DFT results

Q: What does r²SCAN+rVV10 give for F-43m BeTe(110) on R-3m RbDyO2(10-11)?
A: The work of separation is 1.06 J/m², the shortest distance across is 1.49 Å and the interface dipole is 3.22 eV.

Q: What does r²SCAN+rVV10 give for monoclinic NbSe₃ (001) deposited on tetragonal IrO₂ (100)?
A: The work of separation is 1.13 J/m², the shortest distance across is 1.93 Å and the contact potential is -1.66 eV.

Q: What does r²SCAN+rVV10 give for orthorhombic YGe (001) deposited on cubic Cs₂PtCl₆ (100) (remark: this method failed a lab check: work of separation)?
A: The work of separation is 0.44 J/m².

Q: What does r²SCAN+rVV10 give for cubic AlP (100) deposited on monoclinic AlNbO₄ (001)?
A: The work of separation is 0.88 J/m², the shortest distance across is 1.83 Å and the interface dipole is 1.85 eV.

Q: What does r²SCAN+rVV10 give for tetragonal TaO₂ (110) deposited on tetragonal Nb₅Te₄ (110)?
A: The work of separation is 0.72 J/m², the shortest distance across is 2.16 Å and the contact potential is -0.58 eV.

Task: estimate the r²SCAN+rVV10 result for hexagonal Tc (0001) deposited on tetragonal TiAl (101).
Answer: work of separation 5.06 J/m², shortest distance across 2.67 Å and contact potential 0.24 eV

Q: What does r²SCAN+rVV10 give for the Rh (111)/Sr-ended SrSnO₃ (010) interface (remark: this method failed a lab check: a work of adhesion's change between two substrates)?
A: The work of separation is 1.03 J/m², the work of adhesion (at most twice the metal's surface energy) is 1.03 J/m² and the contact angle is 128 degrees.

Q: What does r²SCAN+rVV10 give for F-43m GaN(110) on F-43m GaAs(110)?
A: The work of separation is 1.39 J/m², the shortest distance across is 1.94 Å and the interface dipole is -0.24 eV.

Q: What does r²SCAN+rVV10 give for cubic Pd₁₃Te₃ (100) deposited on cubic TbAs (100)?
A: The work of separation is 2.17 J/m², the shortest distance across is 2.41 Å and the contact potential is 0.72 eV.

Task: estimate the r²SCAN+rVV10 result for tetragonal RbN₃ (100) deposited on monoclinic Nb₂O₅ (001).
Answer: work of separation 0.69 J/m², shortest distance across 2.22 Å and interface dipole -2.02 eV

Q: What does r²SCAN+rVV10 give for the Mo (110)/Mo₂N (100) interface?
A: The work of separation is 4.50 J/m², the work of adhesion (at most twice the metal's surface energy) is 4.50 J/m², the contact angle is 70 degrees and the spacing is 2.22 Å.

Q: What does r²SCAN+rVV10 give for the Au (111)/HfGeO₄ (112) interface (remark: this method failed a lab check: a work of adhesion's change between two substrates)?
A: The work of separation is 1.01 J/m², the work of adhesion (at most twice the metal's surface energy) is 1.01 J/m² and the contact angle is 100 degrees.